DFT results

tetragonal CdK2GeSe4 [I-4], (100) face, 7.5 Å film | DFT (PBEsol) | valence band maximum below the vacuum level: 5.26 eV
HfNi3Zn2 [P-3m1] | BLYP (remark: doubtful: it includes the strain energy of another functional's geometry) | formation enthalpy: -0.35 eV per atom
Ga5Al3P3As5 [P3m1], Si substituting for Ga (site 1 of 5), 1 in 15 | r2SCAN meta-GGA (remark: doubtful) | net magnetic moment of the simulation cell (spin only): 0.372 Bohr magnetons | maximum atom-resolved spin moment: 0.056 Bohr magnetons
hexagonal IrCsS2 [P63/mmc], neutral vacant S site, 32-atom cell | CAM-B3LYP+SOC (remark: doubtful: the k-mesh, or the interpolation on it, may be too coarse) | calculated widest band gap in the vicinity of the Fermi level: 3.158 eV | calculated energy separation between the highest filled and lowest empty states: 3.158 eV
InGa3P2Sb2 [P-4m2], B substituting for Ga (next to 4 Sb), 1 in 12 | r2SCAN meta-GGA | cell length a: 4.140 Å | c-axis length: 11.69 Å | average bond length at the dopant site (4 nearest neighbors): 2.337 Å | relative variation of the volume per atom: -2.804 %
trigonal Al2GaPSb2 [P3m1], neutral Ga interstitial, 54-atom cell, from the pure elements | r2SCAN meta-GGA (remark: doubtful) | energy of formation: 1.71 eV
trigonal CuCo2La6Ba3 [P-31m] | PET-OMat-S (machine-learned potential) | θD^el: 115.2 K
hexagonal indium (In) [P63/m] | r2SCAN meta-GGA | calculated band gap: 0.00 eV; vs measured: In (I4/mmm): band gap = 0 eV (a metal, no gap)